Computed values

Compound & Symmetry & System & Method & Remark & Voronoi spin population of the atom [electrons] & Atomic s spin population ρ$_{s}$ (PAW sphere) [electrons] & p-orbital spin population in the atom's PAW sphere [electrons] & d contribution to the site's PAW-sphere spin magnetisation [electrons] \\
\hline
diamond cubic Si & Fd-3m & As on Si's site next to interstitial F, charge +1, spin 1/2, about Cs symmetry, nucleus: Si with 1 F at 1.84 Å, 2 Si at 2.32 Å and 1 As at 2.40 Å, with the most spin & HSE06 & this charge is never the stable one; probably depends on the cell's size & 0.248 & 0.019 & 0.068 & 0.006 \\